| Compound | Space group | Theory | Average volume per atom [Å3/atom] |
|---|---|---|---|
| Ga8SbAs7 | P-42m | r²SCAN+rVV10 | 23.2 |
| ThOs2SiC | Cmcm, #63 | r2SCAN | 15.9 |
| Ti2MnB2 | P4/mbm, #127 | r2SCAN | 10.3 |
| HfZr3N4 | P-3m1, #164 | r2SCAN | 12.0 |
| GaAl2P3 | P3m1, #156 | r²SCAN+rVV10 | 20.3 |
| KBe4P3 | P4/mmm, #123 | HSE06 | 15.7 |
| Pd2SeS | P-4m2 | r²SCAN+rVV10 | 20.0 |
| V2Ru2Ge | R-3m, #166 | r2SCAN | 13.2 |